{"compound": "LiSn₃O₄", "space_group": "Cmmm, No. 65", "system": "P = 20 GPa", "method": "DFT-PBE", "a-axis length [Å]": 6.653, "lattice constant b [Å]": 9.017, "c-axis lattice parameter [Å]": 3.287, "calculated density [g cm⁻³]": 7.193, "mean NN distance [Å]": 2.192}
{"compound": "Ti₃MoSi₃Ge", "space_group": "Pm, No. 6", "method": "DFT (r2SCAN)", "heat of formation [eV per atom]": -0.4}
{"compound": "InAlGa₂O₆", "space_group": "R3, No. 146", "system": "+3% axial strain along [11̄00] at fixed cross-section", "method": "PBE0@PBE", "calculated E_gap [eV]": 4.3}
{"compound": "CdF2", "system": "sheet", "method": "DFT-PBE", "conduction band minimum below the vacuum level [eV]": 5.0}